Crystal; Symmetry; Case; Method; Ionization potential (IP) [eV]
CsRbTlBi; Imm2; (010) surface, 12.5 Å film; HSE; 2.04